Within PBE0-D3(BJ)//ωB97X-D3(BJ), the gas-phase oxidative addition Pt(CH2CHCH2)2 + Si2H6 → Pt(CH2CHCH2)2(SiH3)2 (remark: the same calculation in ωB97M-V missed its lab check on activation energies) is found to have an activation enthalpy at 298 K relative to the separated reactants on the singlet surface of 34.4 kJ mol⁻¹.
the gas-phase addition of SiH4 to MoO2I2 to form Mo(SiH3O)(OH)I2 was studied in PW6B95-D3(BJ)//ωB97X-D3(BJ) (remark: not checked against measurements), where its activation enthalpy at 298 K relative to the separated reactants on the singlet surface equals 164.3 kJ mol⁻¹.
the gas-phase reaction GaCl2(OiPr) → GaHCl2 + Me2CO was studied in ωB97M(2)//PBE0-D3(BJ) (remark: not checked against measurements), where its Δ‡H at 298 K (one step) equals 120.7 kJ mol⁻¹.
the gas-phase reaction Pb(OEt)4 → Pb(OH)(OEt)3 + C2H4 was studied in PBE0-D3(BJ)//ωB97M-V (remark: not checked against measurements), where its Δ‡H at 298 K (one step) equals 226.3 kJ mol⁻¹.
the gas-phase reaction SnMe3(tBu) → SnHMe3 + Me2C=CH2 was studied in ωB97M(2)//PBE0-D3(BJ) (remark: not checked against measurements), where its Δ‡H at 298 K (one step) equals 338.6 kJ mol⁻¹.
Within PBE0-D3(BJ)//ωB97X-D3(BJ), BCl3 + SiHCl3 → BCl2SiCl3 + HCl (silylation, gas phase) (remark: not checked against measurements) is found to have an activation enthalpy at 298 K relative to the separated reactants on the singlet surface of 165.8 kJ mol⁻¹.
the gas-phase reaction AlH2(nPr) → AlH + C3H8 was studied in ωB97M(2)//PBE0-D3(BJ) (remark: not checked against measurements), where its Δ‡H at 298 K (one step) equals 254.8 kJ mol⁻¹.
Within ωB97M(2)//PBE0-D3(BJ), the gas-phase reaction PtHMe(cod) → Pt(cod) + CH4 (cod: 1,5-cyclooctadiene) (remark: not checked against measurements; the saddle lies below the separated products) is found to have a Δ‡H at 298 K (one step) of 118.0 kJ mol⁻¹.